Calculated properties

We ran DFT (r2SCAN) on a (211)-oriented Sr4Sb2Te surface (I-42d) (remark: perhaps lowered by a distortion) and found that its surface energy σ is 0.61 J/m².
We ran DFT (r2SCAN) on a (100)-oriented surface of AgNb8Mo3O30(O2) (P1) (remark: may be polar) and found that its surface energy σ is 0.80 J/m².
Experiment gives TiC (Fm-3m) a mean surface energy of 1.19 J/m² (face). We ran DFT (PBEsol) on rock-salt TiC and found that its Wulff-averaged surface energy is 1.90 J/m², its fraction of the Wulff shape covered by the predominant {hkl} family is 100 %, its flatness of the equilibrium crystal shape is 1, its elongation of the Wulff polyhedron is 1 and its formation energy of a 5-nanometer particle is -0.734 eV atom⁻¹.
When Ta2MnFe3 intermetallic (P63/mmc) is calculated with DFT (r2SCAN), the heat of formation is -0.08 eV atom⁻¹.
When ordered Mg0.5Cd0.5SnP2 (I-4) is calculated with DFT (r2SCAN), the volume is 25.2 Å³/atom.
When gold tin selenide (Au2SnSe3) (Cc) is calculated with hybrid DFT (HSE06), the calculated band gap E_g is 1.44 eV.
When a (0001)-oriented surface of tantalum chromium carbide (Ta2Cr2C3) (R-3m) (slab: large) is calculated with the study of adsorption in BEEF-vdW (on RPBE's structures), the σ_BEEF-vdW(ΔE_ads(O)) is 0.46 eV.
We ran r2SCAN+rVV10 on scandium iridium oxide (Sc3IrO) (Cmcm) and found that its theoretical density is 7.14 g/cm^3, its signed distance to the hull of all other phases (positive above) is 32 meV per atom, its atomisation energy per atom is 6.41 eV atom⁻¹ and its electronic density of states at the Fermi level N(E_F) is 0.67 per eV per atom.
We ran DFT (r2SCAN) on Bi8PtSi7O28 (P1) and found that its elastic shear modulus is 37 GPa and its Young's modulus E is 89 GPa.
When lithium tin selenide (Li2Sn2Se3) (P21/c) is calculated with hybrid DFT (HSE06), the calculated band gap E_g is 1.06 eV.
When a neutral Ag vacancy in K2Ag2GeSe4 (Fddd) (Ag-rich) is calculated with r2SCAN+rVV10, the formation energy is 0.97 eV.
When ordered K1.5Na0.5Se (P21/m) is calculated with r2SCAN+rVV10, the total magnetic moment per atom is 0.00 μB per atom.
We ran r2SCAN+rVV10 on V6PtGa intermetallic (Pm-3) and found that its heat of formation is -0.38 eV atom⁻¹.
When an isolated B solute atom in hafnium niobium carbide (HfNb3C4) (Pm-3m) is calculated with DFT (r2SCAN), the heat of solution of boron on the carbon sublattice is -0.08 eV, the C-site substitutional solution enthalpy of B at solute saturation is 0.50 eV and the ΔV per B-for-C substitution is 2.0 Å3.
When the (120) surface of HfGa (Pbcm) is calculated with DFT (r2SCAN), the work function is 4.52 eV.
In the lab, U3Sb4 (I-43d) shows an ordered moment of 1.72 μB (Th3P4 type, for U, U1-4 sites, net moment along [001]) and a saturation moment per atom of 0.686 μB (Th3P4 type). We ran r2SCAN+rVV10 on Th3P4-type U3Sb4 and found that its largest atom-resolved magnetic moment is 2.43 μ_B, its saturation magnetisation μ_0M_s is 0.14 T, its abs(P(E_F)) is 5 % and its FM stabilisation energy against the most favourable competing order is -23 meV per magnetic atom.
We ran r2SCAN, from the Fermi surface on FeGaAl intermetallic (P4/nmm) and found that its average plasma frequency is 0.89 eV.
When calcium yttrium copper selenide (CaYCuSe3) (Cmcm) is calculated with DD-r2SCANH with spin-orbit coupling, the offset of the lowest direct gap above the band gap computed with DD-r²SCANH is 0.27 eV.
We ran DFT (r2SCAN) on a neutral In vacancy in IrZnIn (Pmmm) and found that its vacancy-induced Δμ_tot is 0.00 μ_B.
We ran DFT (r2SCAN) on a (011)-oriented surface of Li4Ho3Sn4 intermetallic (Immm) (remark: on (011), C next to Ho and Li, H to Ho and Sn) and found that its energy of dissociatively adsorbed CH4 with adjacent fragments, using the r²SCAN functional is 0.37 eV.
When CaRhGa6 (P4/mmm) is calculated with DFT (r2SCAN), the heat of formation is -0.47 eV atom⁻¹.
We ran DFT (r2SCAN) on the (10-11) surface of YAB (YAl3(BO3)4) (R32) (remark: from the mean of two faces 0.3 eV apart) and found that its depth of the conduction band minimum below the vacuum level in semilocal DFT is 1.76 eV and its IE (semilocal DFT) is 7.86 eV.
When calcium zirconium oxide (Ca2ZrO4) (Pbam) is calculated with r2SCAN+rVV10, the theoretical density is 4.26 g/cm^3, the signed distance to the hull of all other phases (positive above) is -6 meV per atom and the atomisation energy per atom is 6.66 eV atom⁻¹.
We ran DFT (r2SCAN) on barium tin niobium oxide (Ba6SnNb4O18) (R-3m) and found that its volume is 14.4 Å³/atom.
When CaIn5O8 (P4332) is calculated with DFT (r2SCAN), the theoretical density is 6.26 g/cm^3, the signed distance to the hull of all other phases (positive above) is 70 meV per atom, the atomisation energy per atom is 4.57 eV atom⁻¹ and the electronic density of states at the Fermi level N(E_F) is 0.07 per eV per atom.
When NaPd3InSn (P3m1) is calculated with DFT (r2SCAN), the theoretical density is 7.83 g/cm^3, the signed distance to the hull of all other phases (positive above) is 14 meV per atom, the atomisation energy per atom is 3.66 eV atom⁻¹ and the electronic density of states at the Fermi level N(E_F) is 0.25 per eV per atom.
When a (10-1)-oriented surface of niobium molybdenum silicide (Nb5Mo5Si6) (Cm) is calculated with DFT (r2SCAN), the surface energy σ is 2.66 J/m².
We ran DFT (r2SCAN) on Tl4Nb4O13 (Pmma) and found that its theoretical density is 7.74 g/cm^3, its signed distance to the hull of all other phases (positive above) is -1 meV per atom and its atomisation energy per atom is 5.63 eV atom⁻¹.
We ran DFT (r2SCAN) on Pt4Cu3Sn intermetallic (I4/mmm) and found that its heat of formation is -0.30 eV atom⁻¹.
We ran DFT (r2SCAN) on cubic pyrochlore Y2Ge2O7 and found that its theoretical density is 5.93 g/cm^3, its signed distance to the hull of all other phases (positive above) is -48 meV per atom and its atomisation energy per atom is 6.12 eV atom⁻¹.
When the (110) surface of OsAl3 (P42/mnm) is calculated with r2SCAN+rVV10 (remark: may be polar), the surface energy σ is 2.20 J/m².
We ran r2SCAN+rVV10 on HgCdAsBr (Pmma) and found that its total magnetic moment per atom is 0.00 μB per atom.